formula; space group; case; theory; remark; result
nickel disilicide; Fm-3m; chromium impurity atoms dissolved, chemical potentials bounded by the elemental phases or spontaneous vacancy formation, competing compounds not considered; RPBE on r2SCAN geometries; the same calculation in r2SCAN missed its lab check; "equilibrium E_a for Ni-vacancy-assisted diffusion from the ground-state site, Ni-rich 6.03 eV; equilibrium activation energy Q for diffusion via Ni vacancies in the Si-rich limit, measured from its lowest-energy site 4.21 eV"
amorphous In-Ga-Zn oxide (In:Ga:Zn = 5:1:6); -; "Ga atom (neighbours O at 1.82, 1.87 and 1.92 Å; H at 1.62 Å; nearest metal In at 2.96 Å; 1.62 Å from the defect) at an O vacancy holding one H (charge +1; as H on metal; the missing O was bonded to 3 In and 1 Ga; nearest metals Ga at 1.7 Å, In at 2.4 Å, In at 2.4 Å, In at 2.8 Å and Zn at 3.5 Å)"; HSE06 on r2SCAN geometries; "such values missed their lab check; a learned potential made the glass"; "quadrupole interaction constant C_Q of the ⁷¹Ga nucleus 18.9 MHz; η (EFG) 0.80"